orthorhombic C2DyNi [Amm2, orthorhombic]; DFT (r2SCAN); g(EF) 0.27 per eV per atom
monoclinic Br2I4PuTl2 [C2/m, monoclinic]; hybrid DFT (HSE06); calculated smallest direct gap 1.50 eV